| Compound | Case | Functional | Remark | Surface-normal component of the infrared intensity per cell [km/mol] |
|---|---|---|---|---|
| fully passivated Si(100)-2×1 with one OH on each dimer atom along one side of the row and one H on each along the other | band of the antisymmetric C-H stretch of CH3 bonded to Si (6 modes per cell) at the reacting site after the step O-H* + SiMe3(NMe2) → O-SiMe3* + HNMe2, 1.2 nm² cell | rev-vdW-DF2 | not checked against measurements; the product may have lower forms | 16 |
| OH-terminated α-cristobalite SiO2(101) with 4.9 single Si-OH groups per nm² | band of the bend of OH bonded to Hf (mixed with the torsion of OH bonded to Si; Hf-O stretch of OH bonded to Hf; one mode per cell) at the reacting site after the step Hf-O-H* + HfCl4 → Hf-O-HfCl3* + HCl (earlier: HfCl4 binds at O-H and loses Cl as HCl, then H2O replaces the grafted group's Cl with OH, releasing HCl (three times)), 1.6 nm² cell | GGA-PBEsol | not checked against measurements; the product may have lower forms | 6.7 |